First-principles data

| formula | case | method | net spin on the atom (in its Voronoi cell) [electrons] |
|---|---|---|---|
| monoclinic HfO2 | Nb–Lu complex (Nb_{Hf}–Lu_{Hf}), charge +1, spin 1/2, about C1 symmetry, nucleus: Nb with 7 O at 1.89 to 2.25 Å, part of the defect, 3.7 Å from the atom with the most spin | PBEsol on HSE06 geometries | -0.003 |